First-principles data

1. PdLa2CaO6 (P21/c), electron carriers: HSE06 + spin-orbit coupling maximum PF/τ at 300 K 19 ×10¹⁰ W/(m K² s), maximum PF/τ at 600 K 33 ×10¹⁰ W/(m K² s), maximum PF/τ at 900 K 36 ×10¹⁰ W/(m K² s)
2. KZnAs (P-6m2): r2SCAN+rVV10 average on-site harmonic force constant for potassium 31 N/m, average on-site harmonic force constant for zinc 107 N/m, average on-site harmonic force constant for arsenic 122 N/m
3. RbB3O5 (P212121): DFT (r2SCAN) elastic stiffness C11 21.7 GPa, elastic stiffness C12 11.7 GPa, elastic stiffness C13 20.4 GPa, elastic stiffness C22 64.8 GPa, elastic stiffness C23 22.2 GPa, elastic stiffness C33 124 GPa
4. alpha-TiNBr (Pmmn), at 300 K: r2SCAN+rVV10 median mean free path Λ of thermal energy carriers 37 nm, median heat-carrier speed 3.3 km s⁻¹, median relaxation time of heat-carrying phonons 13 ps